Calculations on the Ti-N pair (Ti_In–N_O) in bixbyite indium sesquioxide (charge +1, spin 1/2, on the In site with 6 O at a mean 2.19 Å, about C1 symmetry, nucleus: In with 5 O at 2.14 to 2.22 Å and 1 N at 2.21 Å, 2.21 Å from the atom with the most spin) with DD-PBE0 on HSE06 geometries (remark: this charge is never the stable one) yield a quadrupolar coupling constant CQ of ¹¹⁵In of 117 MHz and a Voronoi spin population of the atom of -0.005 electrons.